Simulation summary

Crystal, Space group, Functional, Mean distance from Sr to its 10 nearest neighbours [Å]
SrAgSbSe3, "P2_1/m, no. 11", GGA-PBEsol, 3.296